| crystal | symmetry | case | experimental value | theory | result |
|---|---|---|---|---|---|
| PuMoC₂ | Pnma | - | - | r²SCAN | density ρ 11.59 g/cm³; decomposition energy (negative if stable) -28 meV per atom; cohesion energy 6.31 eV atom⁻¹; density of states at the Fermi level 0.17 per eV per atom |
| L21 Co₂TiAl | - | - | - | r²SCAN | density ρ 6.49 g/cm³; decomposition energy (negative if stable) -81 meV per atom; cohesion energy 5.04 eV atom⁻¹; density of states at the Fermi level 0.25 per eV per atom |
| hexagonal GeSb₄Te₇ | P3̄m1 | - | density = 6.503 g/cm³ (trigonal, calculated from lattice parameters) | r²SCAN+D4 | density ρ 6.30 g/cm³; decomposition energy (negative if stable) 4 meV per atom |
| Mg3Ir4Sn | Im-3m | - | - | r²SCAN | density ρ 13.14 g/cm³; decomposition energy (negative if stable) 11 meV per atom; cohesion energy 5.02 eV atom⁻¹; density of states at the Fermi level 0.29 per eV per atom |
| Rb₂Sc₂B₂TeO₁₀ | P2₁/c | - | - | r²SCAN | density ρ 4.57 g/cm³; decomposition energy (negative if stable) 79 meV per atom; cohesion energy 5.59 eV atom⁻¹ |
| Ba₃SbP | P2₁/c | - | - | r²SCAN+rVV10 | density ρ 4.75 g/cm³; decomposition energy (negative if stable) 29 meV per atom; cohesion energy 3.85 eV atom⁻¹ |
| AlCr₂O₆ | P321 | - | - | r²SCAN | density ρ 4.65 g/cm³; decomposition energy (negative if stable) 105 meV per atom; cohesion energy 5.36 eV atom⁻¹; density of states at the Fermi level 0.36 per eV per atom |
| LiLaSe₂ | P2₁/c | - | - | r²SCAN | density ρ 5.14 g/cm³; decomposition energy (negative if stable) 1 meV per atom; cohesion energy 4.65 eV atom⁻¹ |
| NaSrMo2O6 | P4/mmm | no spin | - | r²SCAN+rVV10 | density ρ 5.53 g/cm³; cohesion energy 5.69 eV atom⁻¹; density of states at the Fermi level 0.275 per eV per atom |
| Ca₂AlNbO₆ | Fm3̄m | - | - | r²SCAN+rVV10 | density ρ 4.39 g/cm³; decomposition energy (negative if stable) 53 meV per atom; cohesion energy 6.49 eV atom⁻¹ |
| Sc₄TlAl | P6̄m2 | - | - | GGA-PBEsol | density ρ 5.27 g/cm³; decomposition energy (negative if stable) 6 meV per atom; density of states at the Fermi level 1.38 per eV per atom |
| Fe5Al2Ge | I4/mmm | - | - | r²SCAN | density ρ 6.74 g/cm³; decomposition energy (negative if stable) 50 meV per atom; cohesion energy 4.43 eV atom⁻¹; density of states at the Fermi level 0.55 per eV per atom |
| Fe5Co4 | I4/mmm | - | - | r²SCAN | density ρ 8.33 g/cm³; decomposition energy (negative if stable) 53 meV per atom; cohesion energy 4.85 eV atom⁻¹; density of states at the Fermi level 0.43 per eV per atom |
| NiRhP | P4/nmm | - | - | r²SCAN | density ρ 9.00 g/cm³; decomposition energy (negative if stable) -24 meV per atom; cohesion energy 5.20 eV atom⁻¹; density of states at the Fermi level 0.12 per eV per atom |
| CdZnS2 | P-4m2 | - | - | r²SCAN+rVV10 | density ρ 4.56 g/cm³; decomposition energy (negative if stable) 18 meV per atom; cohesion energy 3.14 eV atom⁻¹ |
| Rb₃GeO₃(NH₂) | P1̄ | - | - | r²SCAN | density ρ 3.93 g/cm³; decomposition energy (negative if stable) -14 meV per atom; cohesion energy 3.74 eV atom⁻¹ |
| 3C-SiC | F4̄3m | - | density = 3.21 g/cm³ (3C), cohesive energy = 6.15 eV per atom (zincblende) | r²SCAN | density ρ 3.22 g/cm³; cohesion energy 6.44 eV atom⁻¹ |
| Ba3Sb2S7 | C2/c | - | - | r²SCAN+rVV10 | density ρ 4.21 g/cm³; decomposition energy (negative if stable) -18 meV per atom; cohesion energy 4.28 eV atom⁻¹ |
| LiZr₂(AsO₄)₃ | R3̄c | - | - | r²SCAN+rVV10 | density ρ 3.76 g/cm³; decomposition energy (negative if stable) 19 meV per atom; cohesion energy 5.44 eV atom⁻¹ |
| FeAg | P4/mmm | - | - | r²SCAN | density ρ 9.10 g/cm³; decomposition energy (negative if stable) 394 meV per atom; cohesion energy 3.37 eV atom⁻¹; density of states at the Fermi level 0.54 per eV per atom |
| Ca₄CuGa₃ | Amm2 | - | - | r²SCAN+rVV10 | density ρ 3.59 g/cm³; decomposition energy (negative if stable) 34 meV per atom; cohesion energy 3.16 eV atom⁻¹; density of states at the Fermi level 0.52 per eV per atom |
| MgHfN₂ | R3̄m | - | - | r²SCAN | density ρ 8.54 g/cm³; decomposition energy (negative if stable) 13 meV per atom; cohesion energy 6.08 eV atom⁻¹ |
| Al₁₅RhW₈O₄₈ | P312 | - | - | HSE06 | density ρ 6.80 g/cm³; decomposition energy (negative if stable) 74 meV per atom |
| Dy₃Ag₆Sn₅ | Immm | - | - | r²SCAN+rVV10 | density ρ 9.36 g/cm³; decomposition energy (negative if stable) 38 meV per atom; density of states at the Fermi level 0.24 per eV per atom |